Calculations on NiAs-type nickel antimonide(10-10) (10.2 Å film) with DFT (r2SCAN) yield a density of states within about 0.2 eV of the Fermi energy of 0.603 states/eV per atom.
Calculations on TaWN2 in Imm2, #44 with optB88-vdW yield a density of states within about 0.2 eV of the Fermi energy of 0.356 states/eV per atom and a mean carrier speed at the Fermi energy of 5.320 10⁵ m/s.
Calculations on a (010)-oriented film of FeTe2 (iron ditelluride) (about 9 Å thick) with r2SCAN+rVV10 yield a density of states within about 0.2 eV of the Fermi energy of 0.351 states/eV per atom, a spin polarization around the Fermi energy of 19.64 % and a maximum atom-resolved spin moment of 2.153 Bohr magnetons.
Calculations on Nb3Al8(110) in C2/m, #12 (10.6 Å film) with DFT-PBE yield a density of states within about 0.2 eV of the Fermi energy of 0.567 states/eV per atom.
Calculations on the (100) surface of MnP-type NiSi in Pnma (5.2 Å film) with DFT-PBE yield a density of states within about 0.2 eV of the Fermi energy of 0.729 states/eV per atom.
Calculations on the (10-10) surface of PtSeTe in P-3m1 (17.0 Å film) with PW91 yield a density of states within about 0.2 eV of the Fermi energy of 0.429 states/eV per atom.
With DFT-PBE, we obtain for PdNiBi2(11-20) in P-3m1, #164 (8.4 Å film) a density of states within about 0.2 eV of the Fermi energy of 0.592 states/eV per atom.
Calculations on Ti2SeS(100) in Imm2, #44 (8.2 Å film) with DFT-PBEsol yield a density of states within about 0.2 eV of the Fermi energy of 0.845 states/eV per atom.
Calculations on L12 Zr3Al(111) (5.1 Å film) with DFT (r2SCAN) yield a density of states within about 0.2 eV of the Fermi energy of 1.939 states/eV per atom.
With DFT-PBE, we obtain for W3GeSi5(010) in Fmm2, #42 (20.7 Å film) a density of states within about 0.2 eV of the Fermi energy of 0.388 states/eV per atom.
With DFT (LDA), we obtain for ZrCuSiAs in P4/nmm a density of states within about 0.2 eV of the Fermi energy of 0.185 states/eV per atom.
Calculations on LaRu2P2(101) in I4/mmm, #139 (7.6 Å film) with DFT (r2SCAN) yield a density of states within about 0.2 eV of the Fermi energy of 0.766 states/eV per atom.
Calculations on PtAl2 (platinum dialuminide) in I4/mcm, #140 with DFT-PBE yield a density of states within about 0.2 eV of the Fermi energy of 0.382 states/eV per atom.
With DFT-PBE, we obtain for anti-NiAs-type niobium nitride a density of states within about 0.2 eV of the Fermi energy of 0.204 states/eV per atom and a mean carrier speed at the Fermi energy of 4.527 10⁵ m/s.
Calculations on the (001) face of MnSe2 (manganese diselenide) in Pa-3, #205 (8.7 Å film) with DFT-PBEsol (remark: not the ground state) yield a density of states within about 0.2 eV of the Fermi energy of 0.617 states/eV per atom, a spin polarization around the Fermi energy of -55.55 % and a maximum atom-resolved spin moment of 2.974 Bohr magnetons.
Calculations on Th2Al(101) in I4/mcm, #140 (13.5 Å film) with DFT (LDA) yield a density of states within about 0.2 eV of the Fermi energy of 1.225 states/eV per atom.